First-principles data

We ran r2SCAN meta-GGA on Mn2GaGe2N5 (C222) and found that its density is 5.64 g/cm³, its energy above competing phases is 30 meV/atom and its cohesive energy is 4.53 eV/atom.
When Cu5Si3 (P6_3/mcm) is calculated with r2SCAN meta-GGA, the density is 6.55 g/cm³, the energy above competing phases is 257 meV/atom, the cohesive energy is 3.99 eV/atom and the states at Fermi level is 0.33 per eV per atom.